Simulation summary

Within r²SCAN+rVV10, an O atom (in a molecule with no bond to the surface; bonded to C and Si; accepting an H bond from O; one of 4 alike) of intact adsorbed Si(OEt)4 on low-cristobalite SiO2 (101) facet terminated by single silanols at 4.9/nm² (surface coverage 0.61 nm⁻²) is found to have a bond length O-C of 1.45 Å, a bond length O-Si of 1.63 Å, a hydrogen-bond length from H to its acceptor (accepted from O) of 2.08 Å and a height above the adsorbate-free surface's top heavy atom of 1.9 Å.

Within r²SCAN+rVV10, an O atom (bonded to C; one of 3 alike) of intact adsorbed W(CO)6 on Ru(0001) surface with a 1/4 ML p(2×2) oxygen adlayer in hcp hollow sites (surface coverage 0.99 nm⁻²) (remark: at best metastable, as a reacted form is lower) is found to have a bond length O-C of 1.14 Å and a height above the adsorbate-free surface's top heavy atom of 3.3 Å.

Within r²SCAN+rVV10, an O atom (in a molecule with no bond to the surface; bonded to C; accepting 3 H bonds from O) of intact adsorbed hexafluoroacetylacetone (enol) on hydroxylated (0001) surface of α-Al2O3 with a bridging OH density of 15.3 nm⁻² (surface coverage 0.73 nm⁻²) (remark: at best metastable, as a reacted form is lower) is found to have a bond length O-C of 1.24 Å, a shortest hydrogen-bond length from H to its acceptor (accepted from O) of 1.65 Å and a height above the adsorbate-free surface's top heavy atom of 2.7 Å.

An O atom (in CH3O; bonded to C, and to Hf of the surface; accepting 2 H bonds from O) of reacted SiMe3(OMe) (split into C3H9Si (on O) and CH3O (on Hf)) on hydroxylated monoclinic HfO2(-111), with 2.3 terminal OH and 2.3 bridging OH per nm² (coverage 0.76 per nm²) was studied in r²SCAN+rVV10 (remark: other products may be lower), where its bond length O-C equals 1.41 Å, its bond length O-Hf (to the surface) equals 2.06 Å, its shortest hydrogen-bond length from H to its acceptor (accepted from O) equals 1.82 Å and its height above the adsorbate-free surface's top heavy atom equals 0.1 Å.

Within r²SCAN+rVV10, an O atom (bonded to C, and to 2 Mo of the surface; one of 2 alike) of intact adsorbed CO2 on bare Mo(110) surface (surface coverage 0.89 nm⁻²) (remark: at best metastable, as a reacted form is lower) is found to have a bond length O-C of 1.35 Å, a shortest bond length O-Mo (to the surface) of 2.15 Å, a longest bond length O-Mo (to the surface) of 2.27 Å and a height above the adsorbate-free surface's top heavy atom of 1.8 Å.

Within r²SCAN+rVV10, a surface O atom (bonded to C and Si; 1.1 Å below the adsorbate-free surface's top heavy atom) beside reacted F2 (split into F (on Si) and HF (with H from the slab, with no bond to the surface)) on 4H-SiC(0001) with each outermost Si capped by one OH (surface coverage 1.02 nm⁻²) (remark: an idealized termination; other products may be lower) is found to have a bond length O-C of 1.47 Å and a bond length O-Si of 1.60 Å.

Within r²SCAN+rVV10, an O atom (in C5CrO5; bonded to C, and to Ru of the surface; one of 2 alike) of reacted Cr(CO)6 (split into C5CrO5 (on Al and Ru) and CO (on Al and Ru)) on bare, unpassivated (110) RuAl (surface coverage 1.00 nm⁻²) (remark: other products may be lower) is found to have a bond length O-C of 1.24 Å, a bond length O-Ru (to the surface) of 2.13 Å and a height above the adsorbate-free surface's top heavy atom of 2.1 Å.